DFT results

## Si(100)-(2×1):H with one H per dimer atom versus amorphous SiO2 with 4.1 OH nm⁻², initial uptake of TiI4 with no inhibitor, precursor gas at 10 Pa
transition-state theory on rev-vdW-DF2//r²SCAN+rVV10 (no better than guessing on published processes) results
remark: this method missed its lab check on sticking probabilities; first steps on ideal surfaces, not a film's selectivity; one patch of a glass that a learned potential made; the limits are for a further step that takes 1 s or no time; the slab has a lower form; this approach missed its lab check on selectivity; uptake on SiO2 may be too low
lower limit of log10 of the uptake rate on H-terminated Si over that on SiO2 (250 °C): -13.9
lower limit of log10 of the uptake rate on H-terminated Si over that on SiO2 (400 °C): -10.6
lower limit of log10 of the uptake rate on H-terminated Si over that on SiO2 (550 °C): -8.5
upper limit of log10 of the uptake rate on H-terminated Si over that on SiO2 (250 °C): -8.1
upper limit of log10 of the uptake rate on H-terminated Si over that on SiO2 (400 °C): -6.1
upper limit of log10 of the uptake rate on H-terminated Si over that on SiO2 (550 °C): -4.8